DFT results

[r²SCAN+rVV10] freestanding (110)-oriented rutile TiO2 (P42/mnm) film 6 cation layers thick, 2×1 cell, bare, doped with 2 La for Ti and 1 O vacancy per 38 Å² cell, dopants in the middle layers (remark: not checked against measurements): mean Δ bond vector, doped vs undoped, cation layer 1 from the surface, symmetrized over both faces = 0.02 Å, mean Δ bond vector, doped vs undoped, cation layer 2 from the surface, symmetrized over both faces = 0.08 Å, mean Δ bond vector, doped vs undoped, cation layer 3 from the surface, symmetrized over both faces = 0.81 Å
[HSE06] alpha-Al2O3 in R-3c, interstitial Mo, charge +2, spin 1, about S6 symmetry, nucleus: O with 4 Al at 1.87 to 1.97 Å, 4.25 Å from the atom with the most spin, mean of 6 alike: isotropic ¹⁷O hyperfine constant A_iso = -0.49 MHz, ¹⁷O anisotropic HFCC A_aniso (A∥ = A_iso + 2A_aniso) = -0.23 MHz, electric quadrupole interaction constant eQV_zz/h of O-17 = 2.25 MHz, ηQ = 0.73, site spin magnetisation (Voronoi-cell integration) = 0.001 electrons, p-orbital spin population in the atom's PAW sphere = 0.001 electrons
[r²SCAN molecular dynamics] WSe2, W primary knock-on atom (PKA), 2H polytype, bonded to 6 Se, 150-atom cell at 0 K, at r2SCAN+rVV10's lattice, kicked about 3° off [10-10], 65° from pointing at a bonded neighbour, on a line that passes 1.5 Å from the W atom 2.9 Å ahead: largest single-atom E_kin excluding the struck atom, following a recoil of 27.1 eV = 6.0 eV, largest single-atom E_kin excluding the struck atom, following a recoil of 29.7 eV = 6.7 eV
[LAK on r²SCAN geometries] amorphous oxide of Ga and Zn in the atomic ratio 1:5, O atom (bonded to 1 Ga and 3 Zn; 2.98 Å from the defect) at an O vacancy (charge 0; the missing O was bonded to 4 Zn; nearest metals Zn at 1.6 Å, Zn at 1.7 Å, Zn at 1.9 Å, Zn at 2.4 Å and Zn at 3.1 Å) (remark: such values missed their lab check; a learned potential made the glass; the sign means little, as η is near 1): ¹⁷O quadrupole coupling constant (C_Q) = 2.77 MHz
[HSE06] vacant P site near the interface of pseudomorphic In0.5Ga0.5P on GaAs(001), 0.7 Å into the In0.5Ga0.5P from interface 1, at a site bonded to 3 Ga + 1 In (remark: one site in one model; one charge is only metastable; not converged with the cell's size; this method missed its lab check): -1/-2 trap level above the GaAs valence band edge = 1.29 eV, (-1/-2) charge transition level below the CBM of GaAs = -0.04 eV, -1/-2 trap level above the In0.5Ga0.5P valence band edge = 1.64 eV, (-1/-2) charge transition level below the CBM of In0.5Ga0.5P = 0.11 eV
[harmonic transition-state theory on r²SCAN+rVV10//rev-vdW-DF2] breakdown of CH3CO already adsorbed on rhodium (100) into CH3* and CO* (remark: the same calculation in rev-vdW-DF2 missed its lab check on barriers): log10 of the forward rate constant in s⁻¹ at 200 °C = 2.9, log10 of the forward rate constant in s⁻¹ at 300 °C = 4.7, log10 of the forward rate constant in s⁻¹ at 400 °C = 6.0, base-10 logarithm of the per-site reverse rate constant in s⁻¹ at 300 °C and unit coverages = 0.9
[HSE06 ΔSCF on r²SCAN geometries] amorphous phase of In-Ga-Zn-O with 5:1:6 cation stoichiometry, O atom (neighbours Zn at 1.94 Å (which has 3 O), Zn at 1.97 Å (4 O), Zn at 1.99 Å (3 O), Zn at 2.03 Å (4 O); 2.61 Å from the defect) at an O vacancy (charge 0; the missing O was bonded to 2 In and 2 Zn; nearest metals In at 1.7 Å, Zn at 1.7 Å, In at 2.4 Å, Zn at 2.7 Å and Zn at 3.1 Å) (remark: not checked against measurements; a learned potential made the glass): O 1s BE shift vs. mean O BE of the defect-free film = 0.36 eV
[HSE06 ΔSCF on r²SCAN+rVV10 geometries] OH-terminated m-HfO2(001) (7.6 bridging OH nm⁻²), surface Hf atom (bonded to 6 O, and to N of the adsorbate; 1.1 Å below the adsorbate-free surface's top heavy atom) beside intact adsorbed N2H4, coverage 0.95 per nm² (remark: its lab check passed, but had no case like this; its calibration, in a metal, may not carry over; less sure for a transition metal in a compound): Hf 4f7/2 BE (vs. E_vac of the adsorbate-free surface, one-point calibration to experiment) = 21.38 eV